Computed values

HfZrO₄ [#7], W_Hf-N_O, polar orthorhombic phase, Hf and Zr in alternate (001) planes, charge -1, spin 1, on the O site with 2 Hf and 2 Zr at a mean 2.19 Å, about C1 symmetry, nucleus: Hf with 7 O at 2.05 to 2.27 Å, 3.53 Å from the atom with the most spin by DD-PBE0 on HSE06 geometries (remark: hardly checked against measurements for such a metal; the isotropic part lacks core polarization) => isotropic ¹⁷⁷Hf hyperfine coupling a 4.83 MHz, axial ¹⁷⁷Hf hyperfine coupling b (A∥ = a + 2b) 0.30 MHz
ferroelectric orthorhombic HfO₂, Hᵢ-Sc_Hf, charge -1, spin 1/2, about C1 symmetry, nucleus: Hf with 7 O at 2.03 to 2.27 Å, 4.71 Å from the atom with the most spin by r²SCAN on HSE06 geometries (remark: hardly checked against measurements for such a metal; this charge is never the stable one; the electron may be partly the host's own; the orbital term is left out, and may be large; the isotropic part lacks core polarization) => isotropic ¹⁷⁷Hf hyperfine coupling a 19.9 MHz, axial ¹⁷⁷Hf hyperfine coupling b (A∥ = a + 2b) 0.56 MHz